First-principles data

Calculations on one Hf atom on free-standing monolayer 1T-TiS2 with two S vacancies, one in each face and as close as they can be with r2SCAN+rVV10 (remark: this method missed its lab check; the empty opening is metastable; at its deepest site the atom has taken the place of one Ti, which it pushed off; a lower state that displaces an atom of the sheet isn't counted) yield an E_ads at the most favorable site, referenced to the isolated atom, positive for binding of 7.34 eV, a most favourable site energy per Hf atom relative to bulk Hf of -0.66 eV and a lowest-energy-site energy with respect to an adatom on the pristine monolayer of -0.65 eV.

With PBEsol on rescaled r2SCAN geometries, we obtain for interstitial O paired with Al substituting for W in W [Im-3m, #229] (108-site supercell) (remark: not checked against measurements; the interaction reaches far, so further shells and periodic images may matter) a binding energy of the lowest-energy configuration found (positive = attractive) of 1.308 eV.

Calculations on interstitial N paired with Ti substituting for Ru in Ru [P63/mmc, #194] (96-site supercell) with DFT-r2SCAN (remark: not checked against measurements) yield a binding energy of the lowest-energy configuration found (positive = attractive) of 0.937 eV.

With HSE06-D3(BJ) on r2SCAN+rVV10 geometries, we obtain for one O atom on free-standing graphene with a Stone-Wales defect (remark: barely checked against measurements) an adsorption energy E_ads at the most favourable site (referenced to the free atom, positive means bound) of 3.22 eV, an adsorption energy referenced to ½ O2, at the deepest site of -0.54 eV and a change in adsorption energy from the pristine sheet to the deepest site, negative if more strongly bound of -1.62 eV.

Calculations on one S atom on free-standing monolayer 1H-WS2 with one S vacancy in the upper face with r2SCAN+rVV10 (remark: barely checked against measurements) yield an adsorption energy E_ads at the most favourable site (referenced to the free atom, positive means bound) of 6.14 eV and a change in adsorption energy from the pristine sheet to the deepest site, negative if more strongly bound of -4.30 eV.

Calculations on single Re atom on freestanding 1H-phase NbS2 monolayer with two S vacancies on opposite faces at nearest sites with rev-vdW-DF2 (remark: the same calculation in r2SCAN+rVV10 missed its lab check) yield an E_ads at the most favorable site, referenced to the isolated atom, positive for binding of 6.77 eV, a penetration transition-state energy vs. free atom of -4.73 eV, a most favourable site energy per Re atom relative to bulk Re of 1.31 eV, an energy at the through-sheet saddle point with respect to bulk rhenium of 3.35 eV, a lowest-energy-site energy with respect to an adatom on the pristine monolayer of -0.06 eV and a transition-state energy for passing through the sheet, relative to an adatom on the pristine sheet of 1.98 eV.

With rev-vdW-DF2 on r2SCAN+rVV10 geometries, we obtain for one vanadium atom on free-standing monolayer 1H-WSe2 with oxygen in place of one selenium of the upper face (remark: the same calculation in r2SCAN+rVV10 missed its lab check; a lower state that displaces an atom of the sheet isn't counted) an E_ads at the most favorable site, referenced to the isolated atom, positive for binding of 2.34 eV and a lowest-energy-site energy with respect to an adatom on the pristine monolayer of -0.58 eV.

Calculations on one Ca atom on free-standing monolayer 1H-NbS2 with one S vacancy in the upper face with rev-vdW-DF2 (remark: the same calculation in r2SCAN+rVV10 missed its lab check) yield an E_ads at the most favorable site, referenced to the isolated atom, positive for binding of 4.45 eV, a penetration transition-state energy vs. free atom of -0.50 eV, a most favourable site energy per Ca atom relative to bulk Ca of -2.58 eV, an energy at the through-sheet saddle point with respect to bulk calcium of 1.37 eV, a lowest-energy-site energy with respect to an adatom on the pristine monolayer of 0.73 eV and a transition-state energy for passing through the sheet, relative to an adatom on the pristine sheet of 4.68 eV.

Calculations on single Sr atom on suspended single-layer 1H-MoSe2 with one V_Se in the top face with RPBE on r2SCAN+rVV10 geometries (remark: the same calculation in r2SCAN+rVV10 missed its lab check) yield an E_ads at the most favorable site, referenced to the isolated atom, positive for binding of 2.81 eV, a penetration transition-state energy vs. free atom of 3.89 eV, a lowest-energy-site energy with respect to an adatom on the pristine monolayer of -2.40 eV and a transition-state energy for passing through the sheet, relative to an adatom on the pristine sheet of 4.30 eV.

With DFT-r2SCAN, we obtain for interstitial O paired with Cu substituting for Ru in RuAl [Pm-3m, #221] (CsCl type structure, 108-site supercell, 2.31 Å apart, sharing no host neighbours, O beside 2 Al and 1 Ru) (remark: not checked against measurements; the interaction reaches far, so further shells and periodic images may matter) an E_b (positive if bound) of 0.070 eV.

Calculations on the Mo-Mo pair (Mo on Cu's site) in Cu [Fm-3m] (108-site supercell, 4.41 Å apart, on lattice sites 4.37 Å apart, sharing 2 host neighbours) with PBEsol on rescaled r2SCAN geometries (remark: the same calculation in r2SCAN missed its lab check on indium's pairs in Cu and Ag; the interaction reaches far, so further shells and periodic images may matter) yield an E_b (positive if bound) of 0.176 eV.

Calculations on one Re atom on suspended single-layer 1H-MoSe2 with one O substituting for Se on the upper side with RPBE on r2SCAN+rVV10 geometries (remark: the same calculation in r2SCAN+rVV10 missed its lab check) yield an E_ads at the most favorable site, referenced to the isolated atom, positive for binding of 2.46 eV, a penetration transition-state energy vs. free atom of -0.76 eV, a lowest-energy-site energy with respect to an adatom on the pristine monolayer of -1.89 eV and a transition-state energy for passing through the sheet, relative to an adatom on the pristine sheet of -0.19 eV.

Calculations on interstitial N paired with Ta substituting for Mo in Mo [Im-3m, #229] (108-site supercell) with DFT-r2SCAN (remark: not checked against measurements) yield a binding energy of the lowest-energy configuration found (positive = attractive) of 0.254 eV.

With r2SCAN+rVV10, we obtain for one V atom on a free-standing 1H-MoTe2 monolayer with a top-bottom Te vacancy pair at the closest possible separation (remark: this method missed its lab check) an E_ads at the most favorable site, referenced to the isolated atom, positive for binding of 3.96 eV, a penetration transition-state energy vs. free atom of -3.18 eV, a most favourable site energy per V atom relative to bulk V of 0.95 eV, an energy at the through-sheet saddle point with respect to bulk vanadium of 1.74 eV, a lowest-energy-site energy with respect to an adatom on the pristine monolayer of -2.11 eV and a transition-state energy for passing through the sheet, relative to an adatom on the pristine sheet of -1.33 eV.

With r2SCAN+rVV10, we obtain for one In atom on free-standing monolayer 1H-MoS2 with two S vacancies, one in each face and as close as they can be, at 4% biaxial tension (remark: this method missed its lab check) an E_ads at the most favorable site, referenced to the isolated atom, positive for binding of 2.83 eV, a most favourable site energy per In atom relative to bulk In of -0.19 eV and a lowest-energy-site energy with respect to an adatom on the pristine monolayer of -0.81 eV.

With HSE06-D3(BJ) on r2SCAN+rVV10 geometries, we obtain for one C guest atom on free-standing monolayer 1H-WS2 with a top-and-bottom pair of V_S (closest possible) (remark: barely checked against measurements) an adsorption energy E_ads at the most favourable site (referenced to the free atom, positive means bound) of 8.32 eV and a change in adsorption energy from the pristine sheet to the deepest site, negative if more strongly bound of -6.60 eV.

With r2SCAN+rVV10, we obtain for one Re atom on suspended single-layer h-BN with a 21.8° tilt GB made of 5-7 rings, N-N bonded (remark: this method missed its lab check) an E_ads at the most favorable site, referenced to the isolated atom, positive for binding of 2.15 eV, a most favourable site energy per Re atom relative to bulk Re of 5.81 eV and a lowest-energy-site energy with respect to an adatom on the pristine monolayer of -1.93 eV.

With RPBE-D3(0) on r2SCAN+rVV10 geometries, we obtain for F/SiO2 (one atom on a pristine free-standing hexagonal bilayer) (remark: barely checked against measurements) an adsorption energy E_ads at the most favourable site (referenced to the free atom, positive means bound) of 1.09 eV and an adsorption energy referenced to ½ F2, at the deepest site of -0.11 eV.

With PBEsol on rescaled r2SCAN geometries, we obtain for the Ti-F pair (Ti on Al's site and F off-centre on a vacant Al site) in Al [Fm-3m] (108-site supercell, 4.97 Å apart, on lattice sites 3.99 Å apart, sharing no host neighbours, F beside 3 Al) (remark: the same calculation in r2SCAN missed its lab check on indium's pairs in Cu and Ag; may include binding to the vacancy beside F; the interaction reaches far, so further shells and periodic images may matter; may not be converged with the k-mesh) an E_b (positive if bound) of 0.086 eV.

With PBEsol on rescaled r2SCAN geometries, we obtain for the defect pair of ruthenium and off-center oxygen, each replacing one nickel atom, in NiAl [Pm-3m, #221] (CsCl type structure, 108-site supercell, 4.15 Å apart, on lattice sites 4.05 Å apart, sharing 1 host neighbour, O beside 4 Al and 1 Ni) (remark: not checked against measurements; may include binding to the vacancy beside O) an E_b (positive if bound) of 0.114 eV.

With PBEsol on rescaled r2SCAN geometries, we obtain for the Cu-O pair (Cu on Co's site and interstitial O) in Co [Fm-3m] (108-site supercell, 3.05 Å apart, sharing 3 host neighbours, O beside 6 Co) (remark: not checked against measurements) an E_b (positive if bound) of 0.066 eV.

Calculations on one Pb atom on suspended single-layer 1H-WS2 with one O substituting for S on the upper side with r2SCAN+rVV10 (remark: this method missed its lab check) yield an E_ads at the most favorable site, referenced to the isolated atom, positive for binding of 1.03 eV, a penetration transition-state energy vs. free atom of 7.06 eV, a most favourable site energy per Pb atom relative to bulk Pb of 2.07 eV, an energy at the through-sheet saddle point with respect to bulk lead of 10.17 eV, a lowest-energy-site energy with respect to an adatom on the pristine monolayer of -0.08 eV and a transition-state energy for passing through the sheet, relative to an adatom on the pristine sheet of 8.01 eV.

With r2SCAN+rVV10, we obtain for a single B atom on free-standing single-layer 1H-WS2 with a monovacancy in the upper S plane (remark: barely checked against measurements) an adsorption energy E_ads at the most favourable site (referenced to the free atom, positive means bound) of 5.15 eV and a change in adsorption energy from the pristine sheet to the deepest site, negative if more strongly bound of -3.10 eV.

With RPBE on r2SCAN+rVV10 geometries, we obtain for single Cd atom on Se-deficient freestanding monolayer GaSe, one Se atom removed from the top surface (remark: the same calculation in r2SCAN+rVV10 missed its lab check; a lower state that displaces an atom of the sheet isn't counted) an E_ads at the most favorable site, referenced to the isolated atom, positive for binding of -0.08 eV and a lowest-energy-site energy with respect to an adatom on the pristine monolayer of -0.07 eV.

With rev-vdW-DF2 on r2SCAN+rVV10 geometries, we obtain for one Ca atom on free-standing monolayer 1T-HfSe2 with one Se vacancy in the upper face (remark: the same calculation in r2SCAN+rVV10 missed its lab check; a site away from the opening is lower) an E_ads at the most favorable site, referenced to the isolated atom, positive for binding of 2.85 eV and a lowest-energy-site energy with respect to an adatom on the pristine monolayer of 0.38 eV.

With PBEsol on rescaled r2SCAN geometries, we obtain for interstitial N paired with Ti substituting for Al in CuAl2 [I4/mcm, #140] (θ phase structure, 96-site supercell, 3.74 Å apart, sharing 1 host neighbour, N beside 4 Al) (remark: not checked against measurements) an E_b (positive if bound) of -0.037 eV.

Calculations on Cd/1H-WS2 free-standing monolayer with two adjacent top-face S monovacancies (one Cd atom) with HSE06+rVV10 on r2SCAN+rVV10 geometries (remark: the same calculation in r2SCAN+rVV10 missed its lab check) yield an E_ads at the most favorable site, referenced to the isolated atom, positive for binding of 0.46 eV, a penetration transition-state energy vs. free atom of 5.23 eV, a lowest-energy-site energy with respect to an adatom on the pristine monolayer of -0.24 eV and a transition-state energy for passing through the sheet, relative to an adatom on the pristine sheet of 5.45 eV.

Calculations on one B atom on suspended single-layer 1H-MoS2 with one upper-face S replaced by O with rev-vdW-DF2 on r2SCAN+rVV10 geometries (remark: barely checked against measurements; a lower state that displaces an atom of the sheet isn't counted) yield an adsorption energy E_ads at the most favourable site (referenced to the free atom, positive means bound) of 2.91 eV and a change in adsorption energy from the pristine sheet to the deepest site, negative if more strongly bound of -0.23 eV.

With PBEsol on rescaled r2SCAN geometries, we obtain for interstitial N paired with Cu substituting for Rh in Rh [Fm-3m, #225] (108-site supercell, 2.03 Å apart, sharing 4 host neighbours, N beside 5 Rh) (remark: not checked against measurements) an E_b (positive if bound) of 0.149 eV.

With DFT-r2SCAN, we obtain for the H_i-N_i defect pair in Ir [Fm-3m, #225] (108-site supercell, 4.12 Å apart, sharing no host neighbours, H beside 6 Ir, N beside 4 Ir) (remark: not checked against measurements) an E_b (positive if bound) of 0.016 eV.

With r2SCAN+rVV10, we obtain for one Pt adatom on free-standing monolayer 1H-MoS2 with two S vacancies, one per face at the closest possible separation, under 2% biaxial tensile strain (remark: this method missed its lab check) an E_ads at the most favorable site, referenced to the isolated atom, positive for binding of 5.75 eV, a most favourable site energy per Pt atom relative to bulk Pt of 0.36 eV and a lowest-energy-site energy with respect to an adatom on the pristine monolayer of -2.49 eV.

With rev-vdW-DF2 on r2SCAN+rVV10 geometries, we obtain for one Nb atom on free-standing monolayer 1H-MoS2 with Nb in place of one Mo (remark: the same calculation in r2SCAN+rVV10 missed its lab check; a lower state that displaces an atom of the sheet isn't counted) an E_ads at the most favorable site, referenced to the isolated atom, positive for binding of 4.17 eV and a lowest-energy-site energy with respect to an adatom on the pristine monolayer of -1.20 eV.